First-principles data

At the GGA-PBE level, WMoGe2Si2 (space group No. 38) shows a unit-cell edge length a of 9.289 Å, a b of 4.644 Å, a lattice constant c of 8.077 Å, a ρ_calc of 9.174 g/cm^3 and a ⟨d_NN⟩ of 2.637 Å.
According to GGA-PBE, BAlAsSb (space group R3m) has a hole effective mass (harmonic mean over directions) of 0.203 m_0.
At the GGA-PBE level, PdAu2Bi intermetallic (space group No. 156) (under an applied pressure of 8 GPa) shows a density of states within about 0.2 eV of the Fermi energy of 0.347 states/eV per atom.
According to HSEsol, Ga2Al2As3Bi (space group No. 6) (ε_[100] = -1%, uniaxial) (remark: doubtful: the step to a band edge, which was taken from another method's bands, may not hold here) has a calculated bandgap energy of 0.0 eV.
At the rev-vdW-DF2 level, AlBNP (space group No. 8) shows a volume of 13 Å^3/atom.
According to MACE-MPA-0 (machine-learned potential), Na2Mn2AsBi (space group P4mm) has a volume of 23 Å^3/atom.
At the rev-vdW-DF2 level, PbGeSSe (space group No. 6) shows a volume of 25 Å^3/atom.
According to HSE06@PBE, the yttrium silver zinc phosphide YAgZnP2 (space group No. 156) has a calculated bandgap energy of 1.0 eV.
At the GGA-PBE level, the rubidium potassium tin oxide RbKSn2O3 (space group No. 166) (remark: without LO-TO splitting) shows a maximum zone-center phonon frequency (no LO-TO splitting) of 614 cm^-1.
According to DFT-LDA, Ti2TaCo3 intermetallic (space group No. 8) (remark: doubtful: it includes the strain energy of another functional's geometry) has a formation energy of -0.2 eV per atom.
According to r2SCAN meta-GGA, the molybdenum vanadium oxide MoV3O8 (space group No. 12) has a volume of 10 Å^3/atom.
At the GGA-PBEsol level, the cerium yttrium cobalt boride CeYCo6B4 (space group No. 191) ((0001) in-plane biaxial strain of -1.5%) shows a density of states within about 0.4 eV of the Fermi energy of 0.565 states/eV per atom and an avg. in-plane stress (+ = tension) of -5.612 GPa.
According to GGA-PBE, the gallium germanide Ga3Ge2 (space group No. 127) has a ρ_calc of 5.962 g/cm^3, a ⟨d_NN⟩ of 2.823 Å, a unit-cell edge length a of 7.971 Å, a lattice constant c of 3.108 Å and a Ga-site bond distance averaged over the first neighbor shell of 3.147 Å.
According to r2SCAN meta-GGA, the zirconium tungsten oxide ZrWO5 (space group No. 107) (remark: doubtful) has a hole effective mass (harmonic mean over directions) of 1.551 m_0.
At the r2SCAN meta-GGA level, SnGe3Te4 (space group No. 8) ((001) in-plane biaxial strain of -1%) shows a hole effective mass (harmonic mean over directions) of 0.164 m_0.
At the GGA-PBEsol level, anatase TiO2 (space group No. 141) (ε_biax = +2.4% in the (001) plane, all other strains zero) shows a hole effective mass (harmonic mean over directions) of 1.416 m_0, a strain energy E_s of 18.24 meV per atom and an avg. in-plane stress (+ = tension) of 10.65 GPa. Measurements on unstrained TiO2 (anatase, I41/amd) find a hole mass of 0.8 m_e (298 K).
According to AM05, the lithium rhodium indium oxide Li2RhInO4 (space group No. 164) (remark: doubtful) has a hole effective mass (harmonic mean over directions) of 7.168 m_0.
At the r2SCAN meta-GGA level, ZrNbAg2 intermetallic (space group No. 38) shows a volume of 19 Å^3/atom.
According to r2SCAN meta-GGA, Cr7SbO12 (space group No. 8) has a total magnetic moment per atom of 1.0 μ_B/atom.
According to DFT-LDA, cubic CsPbF3 (space group Pm-3m) (+1% uniaxial strain along [111]) has a strain energy E_s of 0.239 meV per atom and a uniaxial stress σ (positive in tension) of 0.274 GPa.
At the GGA-PBE level, TiSiC2 (space group No. 156) shows a calculated bandgap energy of 0.7 eV.
According to GGA-PBE, B2 PdAl (space group Pm-3m) (+1% biaxial strain in the (110) plane, other dimensions held) has a density of states within about 0.2 eV of the Fermi energy of 0.326 states/eV per atom, a Fermi-surface average of v_F of 10.36 10⁵ m/s, a strain energy E_s of 3.082 meV per atom and an avg. in-plane stress (+ = tension) of 3.355 GPa.
At the r2SCAN meta-GGA level, PdCd3 intermetallic (space group No. 221) (remark: doubtful) shows a density of states within about 0.2 eV of the Fermi energy of 0.308 states/eV per atom.
At the GGA-PBEsol level, Cd3O2Se (space group No. 164) shows a formation energy of -0.7 eV per atom.